Within r²SCAN+rVV10, MgCu5 (P6/mmm) is found to have an atomic volume of 13.5 Å³ per atom.
Within rev-vdW-DF2, AuGeTe4 (C2/m) (+2.4% biaxial strain in the (010) plane) (remark: doubtful) is found to have an E_strain of 6.837 meV atom⁻¹.
Within PBEsol, Zr2VFe3 (R-3m) (at 16 GPa) is found to have an atomic volume of 13.0 Å³ per atom.
CsSrCO3F (P-6m2) (+0.75% biaxial strain in the (11-20) plane) was studied in DD-RSH-CAM, where its calculated lowest direct bandgap equals 9.055 eV.